Simulation summary

KHSe$_3$ (No. 2), (100) surface, 6.3 Å thick film by HSE06 → calculated E$_g$^dir 2.066 eV
SrTeH$_2$F$_4$ (No. 2) by HSE06 (remark: doubtful: it includes the strain energy of another functional's geometry) → mixing energy relative to SrTeF$_6$ and SrTeH$_6$ in the C2/m structure 59.97 meV/atom
ZrF$_4$ (No. 141), zirconium-site hafnium, 1-in-8 replacement by PBEsol → substitution energy -0.1 eV
ordered PbS$_{0.5}$Se$_{0.5}$ (No. 129), neutral selenium-on-sulfur antisite defect, 32-atom simulation cell, with respect to the elemental phases by r2SCAN → defect formation energy 0.0 eV
CaGa$_2$Al$_2$ (No. 129), (100) surface, 4.3 Å thick film by rVV10 → vacuum work function 4.0 eV
Sc$_3$ZnO (No. 221), neutral scandium-on-zinc antisite defect, cell size N$_{atoms}$ = 40 by r2SCAN → electronic density of states near the Fermi level (within about 0.4 eV) 0.566 states/eV per atom
Hf$_2$Pt$_3$Ni$_3$ (No. 194) by r2SCAN+rVV10 → electronic density of states near the Fermi level (within about 0.4 eV) 0.191 states/eV per atom
YCu$_4$P$_2$ (No. 136), (001) surface, 5.6 Å thick film by r2SCAN → surface energy 1.3 J/m^2
PdNiAuIn$_2$ (No. 156) by PBEsol → lowest zone-center optical phonon frequency (negative if imaginary) 47.76 cm⁻¹
MnAgAl$_2$ (No. 123), (110) surface, 5.9 Å thick film by r2SCAN → average nearest-neighbor distance 2.702 Å, extent of the slab's atomic coordinates along the surface normal 4.171 Å, minimum interatomic distance 2.658 Å
Ga2PAs (P21/m) by r2SCAN+D4 → effective mass of electrons 0.22 m_0
Nb5W4Al (P4/mmm), neutral W vacancy (14-fold site), 40-atom cell, from the pure elements by optPBE-vdW (remark: doubtful: it includes the strain energy of another functional's geometry) → defect formation energy 2.6 eV
SnGe$_{11}$ (No. 6), germanium-site aluminum (site 1 of 11), 1-in-44 replacement by r2SCAN → substitution energy 0.1 eV
Ta$_2$SnO$_6$ (No. 12), (110) surface, 3.5 Å thick film by HISS+SOC (remark: doubtful: the cell's symmetry or starting geometry may have kept it from a lower structure) → calculated energy band gap 3.9 eV
Ca$_5$Ga (No. 123), (110) surface, 5.3 Å thick film by vdW-DF3-opt2 → calculated energy band gap 0.0 eV
TaNi$_3$, (0001) slab, thickness of about 13 Å, with substitution of the outermost Ni by Fe by HSE06 → calculated energy band gap 0.0 eV